DFT results

Crystal & Space group & Method & Result \\
\hline
BaNi$_{2}$Cu$_{3}$ & Cmcm, orthorhombic & r²SCAN & absorptive part of the interband relative permittivity at 0.5 eV 62; absorptive part of the interband relative permittivity at 0.75 eV 44; absorptive part of the interband relative permittivity at 1 eV 33; absorptive part of the interband relative permittivity at 1.25 eV 30; absorptive part of the interband relative permittivity at 1.5 eV 28; absorptive part of the interband relative permittivity at 2 eV 17 \\
SrAu$_{2}$Sn$_{2}$ & I4/mmm, tetragonal & r²SCAN & absorptive part of the interband relative permittivity at 0.5 eV 36; absorptive part of the interband relative permittivity at 0.75 eV 20; absorptive part of the interband relative permittivity at 1 eV 10; absorptive part of the interband relative permittivity at 1.25 eV 8.1; absorptive part of the interband relative permittivity at 1.5 eV 11; absorptive part of the interband relative permittivity at 2 eV 22 \\
Y$_{2}$Ru$_{2}$Ga$_{2}$C & C2/m, monoclinic & r²SCAN & absorptive part of the interband relative permittivity at 3 eV 12; absorptive part of the interband relative permittivity at 5 eV 7.7 \\
NbW14Mo & Cmmm & r²SCAN & absorptive part of the interband relative permittivity at 3 eV 20; absorptive part of the interband relative permittivity at 5 eV 21 \\
Sc2Cu4Be3 & Fmmm & r²SCAN & absorptive part of the interband relative permittivity at 0.5 eV 72; absorptive part of the interband relative permittivity at 0.75 eV 31; absorptive part of the interband relative permittivity at 1 eV 32; absorptive part of the interband relative permittivity at 1.25 eV 25; absorptive part of the interband relative permittivity at 1.5 eV 21; absorptive part of the interband relative permittivity at 2 eV 11 \\
Ni$_{5}$SiP & P4/mmm, tetragonal & r²SCAN & absorptive part of the interband relative permittivity at 3 eV 8.2; absorptive part of the interband relative permittivity at 5 eV 7.4 \\
MnIr$_{3}$ & I4/mmm, tetragonal & r²SCAN & absorptive part of the interband relative permittivity at 0.5 eV 131; absorptive part of the interband relative permittivity at 0.75 eV 74; absorptive part of the interband relative permittivity at 1 eV 60; absorptive part of the interband relative permittivity at 1.25 eV 54; absorptive part of the interband relative permittivity at 1.5 eV 41; absorptive part of the interband relative permittivity at 2 eV 42 \\
Sc$_{4}$ZnAl$_{3}$ & R$\bar{3}$m, rhombohedral & r²SCAN & absorptive part of the interband relative permittivity at 0.5 eV 3.0; absorptive part of the interband relative permittivity at 0.75 eV 8.3; absorptive part of the interband relative permittivity at 1 eV 11; absorptive part of the interband relative permittivity at 1.25 eV 17; absorptive part of the interband relative permittivity at 1.5 eV 39; absorptive part of the interband relative permittivity at 2 eV 28 \\